Simulation summary

TiTaGe in I4/mmm, (001) surface, 21.2 Å film
functional: DFT (r2SCAN)
vacuum work function: 3.61 eV

CaPtPdIn in F-43m, #216, (110) surface, 4.7 Å thick film
functional: rev-vdW-DF2
vacuum work function: 3.23 eV

Ag4In5 in C2/m, #12, (100) surface, 5.0 Å thick film
functional: DFT (r2SCAN)
vacuum work function: 4.07 eV

V3W2Al in P4/mmm, #123, (101) surface, 11.7 Å thick film
functional: OFR2
vacuum work function: 3.73 eV